First-principles data

1. the second intermediate in the aqueous cleavage of the Sc-O bond of Sc(OH)2(H2O)-OSi(OH)3 (a cluster model of a silicate of Sc) by H3PO4, 3 further explicit waters, etchant at 1 mol/L, a path on which the metal first binds the new group; at this point: with the bond whole and a new group other than water on the metal: ωB97M-V/SMD//B3LYP-D4 Sc-O Wiberg bond order (bond to the leaving group) 0.24, intrinsic atomic orbital charge on the central Sc 1.36 e, intrinsic atomic orbital charge on the leaving O -0.88 e
2. hydroxylated α-Al2O3(0001) (15.3 bridging OH/nm²), C atom (in C4H13AlNO; bonded to 3 H and N; one of 2 alike) of the adsorbed product of the step O-AlH2(NEtMe2)* + H2O → O-AlH(OH)(NEtMe2)* + H2 (earlier: AlH3(NEtMe2) binds at O-H and loses H as H2), coverage 0.73 × 10¹⁴ cm⁻²: r²SCAN on r²SCAN+rVV10 geometries (remark: the product may have lower forms) Bader charge of C (ground state) 0.26 e, Bader charge of C (with the core hole, counting its charge) -0.80 e, adsorbate's gain of Bader electrons with the core hole (which overstates the charge transfer) 0.09, range of the initial-state C 1s shifts over the like atoms (highest less lowest) 0.06 eV
3. (111) face of Cu2O with no preadsorbed species, etch step CF4(g) → CF3 (near the surface, with no covalent bond to it) + F (on 1 Cu), with the surface's Cu-Cu and Cu-Cu formed (CF4 breaking its C-F bond), A_cell = 1.24 nm²: HSE06-D3(BJ)//r²SCAN+rVV10 (remark: not checked against measurements; the surface is metastable, as it has a lower form) adsorption energy before reaction (negative if bound) -0.18 eV
4. Al2O3 on In0.5Ga0.5As(001) with As termination, As atom (bonded to 1 Ga at 2.42 Å, 1 Al at 2.47 Å and 1 In at 2.66 Å; 5.5 Å from the defect's centre; 1.0 Å into the In0.5Ga0.5As from the interface) at a regular As-As bond with added 2 H (charge 0; 1.2 Å into the In0.5Ga0.5As from the interface) in a stack: HSE06 ΔSCF (remark: atoms' shifts narrowly missed their lab check; one small model of the interface; the alloy is an ordered stand-in; atoms move off their sites) core-level As 3d binding-energy shift (relative to the mean line inside the In0.5Ga0.5As without the defect) -0.36 eV
5. wurtzite AlN in P63mc, interstitial N, net spin 0 μB at charge +3 and 1 μB at charge +2: DFT (r2SCAN) (remark: one charge would lose its carrier to a band) mass-weighted displacement ΔQ between the charge states (+3/+2) 3.27 amu^½ Å, largest displacement of an atom between the charge states (+3/+2) 0.52 Å
6. F at an interstitial site in a-Ga2O3, mean across sites: HSE06 (relaxed in HSE06) + transition-state theory with r²SCAN prefactors (remark: a learned potential made the glass; not checked against measurements; a lower hop is often missed; one hop doesn't show how mobile it is) log10 of the lowest-barrier hop's rate per second (charge -1, F moves to another place, at 100 °C) -0.5, log10 of the lowest-barrier hop's rate per second (charge -1, F moves to another place, at 250 °C) 3.4, log10 of the lowest-barrier hop's rate per second (charge -1, F moves to another place, at 400 °C) 5.5
7. gaseous Sb(OiPr)2, name: diisopropoxoantimony: ωB97M-V//ωB97X-D3(BJ) (remark: not checked against measurements) adiabatic electron affinity 1.29 eV
8. InGaZnO4 (amorphous, quench rate = 3 K/ps), O atom (bonded to 2 In and 1 Zn; to 3 In without the defect; 2.07 Å from the defect) at an O vacancy (charge +2; the missing O was bonded to 2 In, 1 Ga and 1 Zn; nearest metals Zn at 2.3 Å, Ga at 2.3 Å, In at 2.4 Å, In at 2.4 Å and Zn at 3.7 Å): HSE06 on r²SCAN geometries (remark: such values missed their lab check; a learned potential made the glass) quadrupole coupling C_Q of ¹⁷O 5.01 MHz
9. bare 4H-SiC(11-20), surface Si atom (bonded to 3 C, and to C of the adsorbate; 0.1 Å above the adsorbate-free surface's top heavy atom) beside reacted SiMe3(NMe2) (split into C4H12NSi (on C and Si) and CH3 (on Si)), coverage 0.93 per nm²: HSE06 ΔSCF on r²SCAN+rVV10 geometries (remark: its lab check passed, but had no case like this; other products may be lower) core-level Si 2p3/2 binding energy (from the vacuum level of the adsorbate-free surface, calibrated to one measured line) 105.41 eV, core-level Si 2p3/2 binding-energy shift (relative to the substrate's own line) -0.16 eV
10. monoclinic HfO2(001) film on an amorphous SiO2 substrate, Si atom (bonded to 4 O at 1.57 to 1.75 Å; 2.6 Å from the defect's centre; 1.1 Å into the amorphous SiO2 from the interface) at an O vacancy (charge +2; 1.9 Å into the amorphous SiO2 from the interface) in a stack: r²SCAN ΔSCF on HSE06 geometries (remark: atoms' shifts narrowly missed their lab check; one small model of the interface; includes a wider rearrangement of the stack; the frozen core made Si's shifts 12% too large in test molecules) core-level Si 2p binding-energy shift (relative to the same atom without the defect) 1.30 eV
11. SiH3Cl on Si-terminated NiSi2(111) with a preadsorbed CH2CHCH2 density of 5.2 × 10¹⁴ cm⁻², slab cell with a surface area of 1.15 nm²: rev-vdW-DF2 (remark: this method missed its lab check on clean surfaces; the surface itself rearranges; the layer has a lower arrangement that the search missed; the search may have missed a lower arrangement of the layer) adsorption energy (negative if bound) -0.31 eV, change in adsorption energy from the clean surface (positive if weaker) -0.01 eV
12. reaction Ta((CH3)3CN)(N(CH3)2)3(NH2)* + H* → Ta((CH3)3CN)(N(CH3)2)2(NH2)* + HN(CH3)2* on N-terminated ε-TaN(10-11): optB88-vdW//rev-vdW-DF2 (remark: this method puts whole depositions too far uphill) reaction energy (each species adsorbed separately) -1.14 eV